Q: What does ωB97X-D3(BJ) give for gaseous Co(OH)2⁺ (quintet, cation of: dihydroxocobalt)?
A: The ZPVE is 0.659 eV, the harmonic wavenumber of the lowest-frequency vibration is 102 1/cm and the highest harmonic vibrational frequency is 3862 1/cm.

Task: estimate the ωB97X-D3(BJ) result for gaseous OsI3 (name: osmium triiodide).
Answer: ZPVE 0.051 eV

Q: What does ωB97X-D3(BJ) give for gaseous CBrI⁺ (doublet, cation of: bromoiodomethylene)?
A: The ZPVE is 0.107 eV.

Task: estimate the ωB97X-D3(BJ) result for gaseous SiMeF (name: fluoro(methyl)silicon).
Answer: ZPVE 1.030 eV, harmonic wavenumber of the lowest-frequency vibration 88 1/cm and highest harmonic vibrational frequency 3143 1/cm

Q: What does ωB97X-D3(BJ) give for gaseous PO2F⁺ (doublet, cation of: fluorodioxophosphorus)?
A: The ZPVE is 0.277 eV.

Task: estimate the ωB97X-D3(BJ) result for gaseous SiCl2(SMe)⁻ (singlet, anion of: dichloro(methanethiolato)silicon).
Answer: ZPVE 1.155 eV, harmonic wavenumber of the lowest-frequency vibration 73 1/cm and highest harmonic vibrational frequency 3161 1/cm

Q: What does ωB97X-D3(BJ) give for gaseous Ga(SiH3)⁻ (doublet, anion of: (silyl)gallium)?
A: The ZPVE is 0.603 eV, the harmonic wavenumber of the lowest-frequency vibration is 231 1/cm and the highest harmonic vibrational frequency is 2051 1/cm.

Task: estimate the ωB97X-D3(BJ) result for gaseous AsCl2(NEt2) (name: dichloro(diethylamino)arsine).
Answer: ZPVE 3.907 eV

Q: What does ωB97X-D3(BJ) give for gaseous SeH(NCO)⁺ (doublet, cation of: hydrido(isocyanato)selenium)?
A: The ZPVE is 0.585 eV, the harmonic wavenumber of the lowest-frequency vibration is 153 1/cm and the highest harmonic vibrational frequency is 2432 1/cm.

Task: estimate the ωB97X-D3(BJ) result for gaseous OsS⁻ (quartet, anion of: osmium monosulfide).
Answer: ZPVE 0.032 eV and vibrational constant ω$_{e}$ 513 1/cm

Q: What does ωB97X-D3(BJ) give for gaseous HfOCl (name: chlorooxohafnium)?
A: The ZPVE is 0.094 eV.

Task: estimate the ωB97X-D3(BJ) result for gaseous Nb(OMe)3⁻ (doublet, anion of: trimethoxoniobium).
Answer: ZPVE 3.339 eV

Q: What does ωB97X-D3(BJ) give for gaseous Ta(SH)2⁺ (singlet, rearranged, cation of: bis(sulfanyl)tantalum)?
A: The ZPVE is 0.502 eV, the harmonic wavenumber of the lowest-frequency vibration is 157 1/cm and the highest harmonic vibrational frequency is 2638 1/cm.

Task: estimate the ωB97X-D3(BJ) result for gaseous HfF2(NH3)⁻ (doublet, in loosely held pieces, anion of: amminedifluorohafnium).
Answer: ZPVE 1.052 eV and highest harmonic vibrational frequency 3602 1/cm

Task: estimate the ωB97X-D3(BJ) result for gaseous MoBr⁻ (septet, anion of: molybdenum monobromide).
Answer: ZPVE 0.011 eV and vibrational constant ω$_{e}$ 179 1/cm

Task: estimate the ωB97X-D3(BJ) result for gaseous IrHF⁻ (triplet, anion of: fluorohydridoiridium).
Answer: ZPVE 0.207 eV